Simulation summary

crystal; space group; theory; result
MgAgGaSe3; Cm; r²SCAN; cell volume per atom 25 Å³/atom
AuLaP2Zn; P3m1, #156; SCAN+rVV10; mean density of states in a window of roughly ±0.2 eV centred on E_F 0.061 states/eV per atom